Simulation summary

1. InSe<sub>3</sub> (space group P1): derived from AMSET without the carriers' screening of phonons (r2SCAN's bands fitted to HSE06's, with spin-orbit coupling), and from the phonons' Boltzmann equation (r2SCAN+rVV10) peak figure of merit with electrons at 600 K for the lattice scaled from 300 K 0.54
2. CeOBr2 (space group P63/mmc): derived from AMSET without the carriers' screening of phonons (r2SCAN's bands fitted to HSE06's, with spin-orbit coupling), and from the phonons' Boltzmann equation (r2SCAN+rVV10) peak figure of merit with electrons at 600 K for the lattice scaled from 300 K 0.0192
3. Zn2TeS (space group Cm): derived from AMSET without the carriers' screening of phonons (r2SCAN's bands fitted to HSE06's, with spin-orbit coupling), and from the phonons' Boltzmann equation (r2SCAN) peak figure of merit with electrons at 600 K for the lattice scaled from 300 K 0.053
4. ScSI (space group Pmmn): derived from AMSET without the carriers' screening of phonons (r2SCAN's bands fitted to HSE06's, with spin-orbit coupling), and from the phonons' Boltzmann equation (r2SCAN+rVV10) peak figure of merit with electrons at 600 K for the lattice scaled from 300 K 0.337
5. AlHgSbTe (space group R3m): derived from AMSET without the carriers' screening of phonons (r2SCAN's bands fitted to HSE06's, with spin-orbit coupling), and from the phonons' Boltzmann equation (r2SCAN+rVV10) peak figure of merit with electrons at 600 K for the lattice scaled from 300 K 0.361
6. zinc-blende ZnS (space group F-43m): derived from AMSET without the carriers' screening of phonons (r2SCAN's bands fitted to HSE06's, with spin-orbit coupling), and from the phonons' Boltzmann equation (r2SCAN+rVV10) peak figure of merit with electrons at 600 K for the lattice scaled from 300 K 0.0136
7. In<sub>2</sub>BaTe<sub>2</sub>S<sub>2</sub> (space group Cccm): derived from AMSET without the carriers' screening of phonons (r2SCAN's bands fitted to HSE06's, with spin-orbit coupling), and from the phonons' Boltzmann equation (r2SCAN) peak figure of merit with electrons at 600 K for the lattice scaled from 300 K 0.465
8. Hg<sub>2</sub>GeSe<sub>4</sub> (space group I-4): derived from AMSET without the carriers' screening of phonons (r2SCAN's bands fitted to HSE06's, with spin-orbit coupling), and from the phonons' Boltzmann equation (r2SCAN+rVV10) peak figure of merit with electrons at 600 K for the lattice scaled from 300 K 0.323
9. chalcopyrite MgSiAs2 (space group I-42d): derived from AMSET without the carriers' screening of phonons (r2SCAN's bands fitted to HSE06's, with spin-orbit coupling), and from the phonons' Boltzmann equation (r2SCAN+rVV10) peak figure of merit with electrons at 600 K for the lattice scaled from 300 K 0.096
10. Al<sub>2</sub>SiTe (space group I-42d): derived from AMSET without the carriers' screening of phonons (r2SCAN's bands fitted to HSE06's, with spin-orbit coupling), and from the phonons' Boltzmann equation (r2SCAN+rVV10) peak figure of merit with electrons at 600 K for the lattice scaled from 300 K 0.188
11. ZnMg<sub>2</sub>S<sub>3</sub> (space group Cmc2<sub>1</sub>), temperature: 300: derived from AMSET without the carriers' screening of phonons (r2SCAN's bands fitted to HSE06's, with spin-orbit coupling), and from the phonons' Boltzmann equation (r2SCAN+rVV10) peak figure of merit with electrons at 600 K for the lattice scaled from 300 K 0.026
12. Cd<sub>3</sub>Se<sub>2</sub>S (space group Cmc2<sub>1</sub>): derived from AMSET without the carriers' screening of phonons (r2SCAN's bands fitted to HSE06's, with spin-orbit coupling), and from the phonons' Boltzmann equation (r2SCAN+rVV10) peak figure of merit with electrons at 600 K for the lattice scaled from 300 K 0.114
13. InNa<sub>5</sub>S<sub>4</sub> (space group P2<sub>1</sub>/m): derived from AMSET without the carriers' screening of phonons (r2SCAN's bands fitted to HSE06's, with spin-orbit coupling), and from the phonons' Boltzmann equation (r2SCAN+rVV10) peak figure of merit with electrons at 600 K for the lattice scaled from 300 K 0.135
14. Bi2Se2S (space group Pnma): derived from AMSET without the carriers' screening of phonons (r2SCAN's bands fitted to HSE06's, with spin-orbit coupling), and from the phonons' Boltzmann equation (r2SCAN+rVV10) peak figure of merit with electrons at 600 K for the lattice scaled from 300 K 0.435
15. CdSe (space group P3221): derived from AMSET without the carriers' screening of phonons (r2SCAN's bands fitted to HSE06's, with spin-orbit coupling), and from the phonons' Boltzmann equation (r2SCAN+rVV10) peak figure of merit with electrons at 600 K for the lattice scaled from 300 K 0.253
16. In<sub>2</sub>ZnTeS<sub>3</sub> (space group P2/m): derived from AMSET without the carriers' screening of phonons (r2SCAN's bands fitted to HSE06's, with spin-orbit coupling), and from the phonons' Boltzmann equation (r2SCAN+rVV10) peak figure of merit with electrons at 600 K for the lattice scaled from 300 K 0.147
17. Mg2CdTe3 (space group Imm2), temperature: 300: derived from AMSET without the carriers' screening of phonons (r2SCAN's bands fitted to HSE06's, with spin-orbit coupling), and from the phonons' Boltzmann equation (r2SCAN+rVV10) peak figure of merit with electrons at 600 K for the lattice scaled from 300 K 0.089
18. Lu<sub>2</sub>PbTe<sub>4</sub> (space group P2/m): derived from AMSET without the carriers' screening of phonons (r2SCAN's bands fitted to HSE06's, with spin-orbit coupling), and from the phonons' Boltzmann equation (r2SCAN+rVV10) peak figure of merit with electrons at 600 K for the lattice scaled from 300 K 0.813
19. MgHgSe2 (space group Pmn21): derived from AMSET without the carriers' screening of phonons (r2SCAN's bands fitted to HSE06's, with spin-orbit coupling), and from the phonons' Boltzmann equation (r2SCAN+rVV10) peak figure of merit with electrons at 600 K for the lattice scaled from 300 K 0.35
20. SrPdTeO6 (space group P-31c), temperature: 600, bands: hse06, carriers: electrons, doping: 19: derived from AMSET without the carriers' screening of phonons (r2SCAN's bands fitted to HSE06's, with spin-orbit coupling), and from the phonons' Boltzmann equation (r2SCAN+rVV10) peak figure of merit with electrons at 600 K for the lattice scaled from 300 K 0.0349
21. chalcopyrite AlCuTe<sub>2</sub>: derived from AMSET without the carriers' screening of phonons (r2SCAN's bands fitted to HSE06's, with spin-orbit coupling), and from the phonons' Boltzmann equation (r2SCAN+rVV10) peak figure of merit with electrons at 600 K for the lattice scaled from 300 K 0.38
22. BiAs<sub>2</sub>S<sub>4</sub> (space group P1): derived from AMSET without the carriers' screening of phonons (r2SCAN's bands fitted to HSE06's, with spin-orbit coupling), and from the phonons' Boltzmann equation (r2SCAN+rVV10) peak figure of merit with electrons at 600 K for the lattice scaled from 300 K 0.376
23. GaCuSiSe<sub>4</sub> (space group I-4): derived from AMSET without the carriers' screening of phonons (r2SCAN's bands fitted to HSE06's, with spin-orbit coupling), and from the phonons' Boltzmann equation (r2SCAN) peak figure of merit with electrons at 600 K for the lattice scaled from 300 K 0.122
24. Ag2InAlSe4 (space group I-4): derived from AMSET without the carriers' screening of phonons (r2SCAN's bands fitted to HSE06's, with spin-orbit coupling), and from the phonons' Boltzmann equation (r2SCAN+rVV10) peak figure of merit with electrons at 600 K for the lattice scaled from 300 K 0.694
25. Zn<sub>2</sub>CaAs<sub>2</sub> (space group P-3m1): derived from AMSET without the carriers' screening of phonons (r2SCAN's bands fitted to HSE06's, with spin-orbit coupling), and from the phonons' Boltzmann equation (r2SCAN) peak figure of merit with electrons at 600 K for the lattice scaled from 300 K 0.5459
26. As<sub>2</sub>OS<sub>2</sub> (space group P-1): derived from AMSET without the carriers' screening of phonons (r2SCAN's bands fitted to HSE06's, with spin-orbit coupling), and from the phonons' Boltzmann equation (r2SCAN+rVV10) peak figure of merit with electrons at 600 K for the lattice scaled from 300 K 0.282
27. SnMgAg<sub>2</sub>S<sub>4</sub> (space group P-42m): derived from AMSET without the carriers' screening of phonons (r2SCAN's bands fitted to HSE06's, with spin-orbit coupling), and from the phonons' Boltzmann equation (r2SCAN) peak figure of merit with electrons at 600 K for the lattice scaled from 300 K 0.453
28. Ga<sub>2</sub>SrS<sub>4</sub> (space group Cccm): derived from AMSET without the carriers' screening of phonons (r2SCAN's bands fitted to HSE06's, with spin-orbit coupling), and from the phonons' Boltzmann equation (r2SCAN) peak figure of merit with electrons at 600 K for the lattice scaled from 300 K 0.13
29. InS (space group P6<sub>3</sub>/mmc): derived from AMSET without the carriers' screening of phonons (r2SCAN's bands fitted to HSE06's, with spin-orbit coupling), and from the phonons' Boltzmann equation (r2SCAN+rVV10) peak figure of merit with electrons at 600 K for the lattice scaled from 300 K 0.061
30. InTe (space group P6<sub>3</sub>/mmc): derived from AMSET without the carriers' screening of phonons (r2SCAN's bands fitted to HSE06's, with spin-orbit coupling), and from the phonons' Boltzmann equation (r2SCAN+rVV10) peak figure of merit with electrons at 600 K for the lattice scaled from 300 K 0.456